Simulation summary

Within strained cells' stresses (r²SCAN+rVV10), HgZnTe2 in P-4m2 is found to have a longitudinal modulus, as AMSET was given it of 71 GPa.

tetragonal In$_2$SiTe in #122 was studied in strained cells' stresses (r²SCAN+rVV10), where its longitudinal modulus, as AMSET was given it equals 78 GPa.

Within strained cells' stresses (r²SCAN), monoclinic ZnSeO$_3$·H$_2$O in #14 is found to have a longitudinal modulus, as AMSET was given it of 47 GPa.

Within strained cells' stresses (r²SCAN+rVV10), monoclinic Bi$_3$ScS$_6$ in #11 (temperature: 900, bands: hse06, carriers: holes, doping: 19) is found to have a longitudinal modulus, as AMSET was given it of 81 GPa.

Within strained cells' stresses (r²SCAN), rhombohedral ZnGaAsS in #160 is found to have a longitudinal modulus, as AMSET was given it of 128 GPa.

spinel magnesium orthogermanate was studied in strained cells' stresses (r²SCAN+rVV10), where its longitudinal modulus, as AMSET was given it equals 327 GPa.

Within strained cells' stresses (r²SCAN+rVV10), zinc-blende aluminium arsenide in #216 is found to have a longitudinal modulus, as AMSET was given it of 137 GPa.

Within strained cells' stresses (r²SCAN+rVV10), monoclinic ordered Cd$_{0.5}$Zn$_{0.5}$Te$_{0.75}$Se$_{0.25}$ in #5 is found to have a longitudinal modulus, as AMSET was given it of 76 GPa.

Within strained cells' stresses (r²SCAN+rVV10), monoclinic Sr$_3$Al$_2$P$_4$ in #15 is found to have a longitudinal modulus, as AMSET was given it of 103 GPa.

rhombohedral BiSbTe$_3$ in #160 was studied in strained cells' stresses (r²SCAN+rVV10), where its longitudinal modulus, as AMSET was given it equals 56 GPa.

Within strained cells' stresses (r²SCAN+rVV10), orthorhombic MgHg$_2$Se$_3$ in #44 is found to have a longitudinal modulus, as AMSET was given it of 71 GPa.

Within strained cells' stresses (r²SCAN+rVV10), tetragonal Ag$_2$GaBS$_4$ in #82 is found to have a longitudinal modulus, as AMSET was given it of 107 GPa.

Cu2In2TeS3 in C2 was studied in strained cells' stresses (r²SCAN), where its longitudinal modulus, as AMSET was given it equals 100 GPa.

Within strained cells' stresses (r²SCAN+rVV10), MgCd2Se2S in Cmc21 is found to have a longitudinal modulus, as AMSET was given it of 77 GPa.

Within strained cells' stresses (r²SCAN), La2HgS4 in C2/m is found to have a longitudinal modulus, as AMSET was given it of 69 GPa.

cubic ZnBe$_3$Te$_4$ in #215 was studied in strained cells' stresses (r²SCAN+rVV10), where its longitudinal modulus, as AMSET was given it equals 108 GPa.

MgSnP2 in I-42d (temperature: 900, bands: hse06, carriers: electrons, doping: 19) was studied in strained cells' stresses (r²SCAN), where its longitudinal modulus, as AMSET was given it equals 102 GPa.

Si2BP in I-42d was studied in strained cells' stresses (r²SCAN), where its longitudinal modulus, as AMSET was given it equals 266 GPa.

Within strained cells' stresses (r²SCAN+rVV10), orthorhombic ordered Mg$_{0.5}$Cd$_{0.5}$Se in #33 (temperature: 300, bands: hse06, carriers: holes, doping: 19) is found to have a longitudinal modulus, as AMSET was given it of 72 GPa.

CuZn2InSe4 in I-42m was studied in strained cells' stresses (r²SCAN), where its longitudinal modulus, as AMSET was given it equals 99 GPa.

Within strained cells' stresses (r²SCAN), tetragonal ordered Mg$_{0.5}$Zn$_{0.5}$SiSb$_2$ in #82 is found to have a longitudinal modulus, as AMSET was given it of 89 GPa.

tetragonal Ag$_2$MgSnS$_4$ in #111 was studied in strained cells' stresses (r²SCAN), where its longitudinal modulus, as AMSET was given it equals 78 GPa.

monoclinic Sn$_2$P$_2$Se$_6$ (tin hexaselenohypodiphosphate) in #14 was studied in strained cells' stresses (r²SCAN+rVV10), where its longitudinal modulus, as AMSET was given it equals 45 GPa.

rhombohedral CdCN$_2$ (cadmium carbodiimide) in #166 was studied in strained cells' stresses (r²SCAN), where its longitudinal modulus, as AMSET was given it equals 130 GPa.

Within r2SCAN, monoclinic Nd$_2$O$_2$(O$_2$) in #12 (temperature: 300, carriers: electrons, doping: 19) is found to have a longitudinal modulus, as AMSET was given it of 221 GPa.

orthorhombic Mg$_2$ZnS$_3$ in #36 (temperature: 600, bands: hse06, carriers: holes, doping: 19) was studied in strained cells' stresses (r²SCAN+rVV10), where its longitudinal modulus, as AMSET was given it equals 98 GPa.

Within strained cells' stresses (r²SCAN+rVV10), MgCdTe2 in P-4m2 is found to have a longitudinal modulus, as AMSET was given it of 58 GPa.

orthorhombic Na$_2$ZnSe$_2$ in #72 was studied in strained cells' stresses (r²SCAN+rVV10), where its longitudinal modulus, as AMSET was given it equals 49 GPa.

Within strained cells' stresses (r²SCAN+rVV10), orthorhombic AgCd$_2$AlS$_4$ in #31 (temperature: 600, bands: hse06, carriers: holes, doping: 19) is found to have a longitudinal modulus, as AMSET was given it of 90 GPa.

monoclinic Mg$_3$Te$_2$Se in #9 was studied in strained cells' stresses (r²SCAN+rVV10), where its longitudinal modulus, as AMSET was given it equals 61 GPa.

tetragonal Na$_2$ZnSiTe$_4$ in #121 was studied in strained cells' stresses (r²SCAN+rVV10), where its longitudinal modulus, as AMSET was given it equals 42 GPa.

Within strained cells' stresses (r²SCAN+rVV10), monoclinic YCuTe$_2$ in #10 is found to have a longitudinal modulus, as AMSET was given it of 81 GPa.